HfF4(100) with one added HfF4 unit, added Hf atom (originally bonded to 6 F) carrying 3 H (the surface has 3 F fewer), periodic surface cell, 1.52 nm² in area | r2SCAN+rVV10 | Bader charge of the Hf atom 2.67 e | total Bader charge of the ligands -1.58 e | outward displacement of the Hf atom -0.90 Å | length of the Hf atom's shortest bond to the surface 2.09 Å | number of the Hf atom's remaining bonds to the surface 4